First-principles data

a (100)-oriented Al3AuLa surface (No. 107) (8.7 Å slab) was studied in PBE (remark: doubtful: it includes the strain energy of another functional's geometry), where its surface energy γ equals 1.20 J m-2.
Within PET-OMat-S (machine-learned potential), the (11-20) surface of CoPd (R-3m) (5.3 Å film) is found to have a surface energy γ of 1.70 J m-2.
Within PBE, a (100)-oriented ZnCd2Te3 surface (No. 44) (8.9 Å slab) (remark: doubtful: it includes the strain energy of another functional's geometry) is found to have a surface energy γ of 0.27 J m-2.
The (10-10) surface of Ti2HfCN2 (P-3m1) (5.4 Å film) was studied in r2SCAN, where its surface energy γ equals 3.12 J m-2.
The (0001) surface of Ti3Al (P63/mmc) (11.5 Å film) was studied in PBEsol, where its surface energy γ equals 2.20 J m-2.
a (001)-oriented BaSeS3 surface (No. 11) (13.6 Å slab) was studied in PBEsol, where its surface energy γ equals 0.18 J m-2.
The (0001) surface of WSn2 (P6222) (12.5 Å film) was studied in PBE, where its surface energy γ equals 0.81 J m-2.
a (010)-oriented In2ScYN4 surface (No. 8) (5.0 Å slab) was studied in PBE (remark: doubtful: it includes the strain energy of another functional's geometry), where its surface energy γ equals 1.98 J m-2.
a (11-20)-oriented SnPb4Se3Te2 surface (No. 160) (6.7 Å slab) was studied in MACE-MPA-0 (machine-learned potential), where its surface energy γ equals 0.33 J m-2.
a (100)-oriented Pt2GeSi surface (No. 31) (3.6 Å slab) was studied in PET-OMat-S (machine-learned potential), where its surface energy γ equals 0.83 J m-2.
Within r2SCAN, a (110)-oriented CsCl-type GaIr surface (No. 221) (6.5 Å slab) (remark: doubtful: it includes the strain energy of another functional's geometry) is found to have a surface energy γ of 1.45 J m-2.
Within rSCAN, a (110)-oriented CoPtFe2 surface (No. 47) (6.3 Å slab) (remark: doubtful: it includes the strain energy of another functional's geometry) is found to have a surface energy γ of 1.78 J m-2.
Within PBE+D3(BJ), a (10-10)-oriented In6P3SbAs2 surface (No. 157) (6.4 Å slab) (remark: doubtful: it includes the strain energy of another functional's geometry) is found to have a surface energy γ of 0.69 J m-2.
Within PET-OMAD-S (machine-learned potential), the (11-20) surface of Cd2STe (P3m1) (8.7 Å film) is found to have a surface energy γ of 0.20 J m-2.
The (11-20) surface of hexagonal La2O3 (P-3m1) (9.8 Å film) was studied in PBEsol, where its surface energy γ equals 1.10 J m-2.
a (11-20)-oriented BiTlSe2 surface (No. 166) (10.8 Å slab) was studied in PBEsol (remark: doubtful: it includes the strain energy of another functional's geometry), where its surface energy γ equals 0.48 J m-2.
a (11-20)-oriented CuPt-ordered AlGaAs2 surface (16.0 Å slab) was studied in PET-OMat-S (machine-learned potential), where its surface energy γ equals 0.63 J m-2.
a (100)-oriented GeSc2Se2Te2 surface (No. 44) (5.6 Å slab) was studied in PBE (remark: doubtful: it includes the strain energy of another functional's geometry), where its surface energy γ equals 0.08 J m-2.
Within PET-OMat-S (machine-learned potential), a (11-20)-oriented CuScTe2 surface (No. 156) (6.4 Å slab) is found to have a surface energy γ of 0.42 J m-2.
The (010) surface of lautite (CuAsS) (Pnma) (7.7 Å film) was studied in PBE, where its surface energy γ equals 0.37 J m-2.
When SiC (hexagonal, P63mc) is measured, the mean surface energy is 3 J/m². a (11-20)-oriented SiC surface (No. 166) (9.2 Å slab) was studied in MEAM (force field), where its surface energy γ equals 3.39 J m-2.
a (100)-oriented TiZrSi2 surface (No. 31) (7.5 Å slab) was studied in PBEsol (remark: doubtful: it includes the strain energy of another functional's geometry), where its surface energy γ equals 2.06 J m-2.
Within PBEsol, a (010)-oriented InCsTe3 surface (No. 14) (6.6 Å slab) is found to have a surface energy γ of 0.12 J m-2.
The (10-10) surface of wurtzite CdTe (P63mc) (8.1 Å film) was studied in PET-MAD-S 1.6 (machine-learned potential), where its surface energy γ equals 0.24 J m-2.
Within MACE-MPA-0 (machine-learned potential), a (001)-oriented MoWSi4 surface (No. 141) (3.9 Å slab) is found to have a surface energy γ of 2.17 J m-2.
a (100)-oriented MoW surface (No. 65) (7.9 Å slab) was studied in SevenNet-0 (machine-learned potential), where its surface energy γ equals 4.49 J m-2.
The (010) surface of ZrTiSi4 (Amm2) (7.1 Å film) was studied in LDA, where its surface energy γ equals 2.23 J m-2.
a (010)-oriented HfAgRbTe3 surface (No. 11) (4.2 Å slab) was studied in LDA (remark: doubtful: it includes the strain energy of another functional's geometry), where its surface energy γ equals 0.39 J m-2.
Within PBE, a (100)-oriented AlLaO3 surface (No. 140) (10.8 Å slab) is found to have a surface energy γ of 1.17 J m-2.
Within PBEsol, a (11-20)-oriented NiLiOS surface (No. 156) (6.0 Å slab) is found to have a surface energy γ of 0.51 J m-2.
Within EAM (force field), the (11-20) surface of NiCu2Al (P3m1) (8.0 Å film) is found to have a surface energy γ of 1.56 J m-2.
a (110)-oriented WGeSi surface (No. 107) (11.5 Å slab) was studied in PBEsol, where its surface energy γ equals 2.25 J m-2.